Computed values

1. amorphous InGaZnO4 of low density (5.24 g/cm³), Zn atom (bonded to 4 O; to 5 O without the defect; 2.29 Å from the defect) at an O vacancy (charge 0; the missing O was bonded to 2 In and 2 Zn; nearest metals In at 1.5 Å, Zn at 2.3 Å, In at 2.3 Å, Zn at 3.3 Å and Ga at 3.4 Å): DFT (r2SCAN) (remark: such values missed their lab check; a learned potential made the glass) ⁶⁷Zn NMR quadrupolar coupling parameter C_Q -23.9 MHz, quadrupole asymmetry parameter η 0.77
2. amorphous 1:1:2 indium-gallium-zinc oxide, Zn atom (bonded to 4 O; 3.42 Å from the defect) at an O vacancy (charge +2; the missing O was bonded to 2 In and 2 Zn; nearest metals Zn at 2.1 Å, In at 2.1 Å, In at 2.5 Å, Zn at 2.7 Å and Zn at 3.3 Å): DFT (r2SCAN) (remark: such values missed their lab check; a learned potential made the glass) ⁶⁷Zn NMR quadrupolar coupling parameter C_Q 28.2 MHz, quadrupole asymmetry parameter η 0.70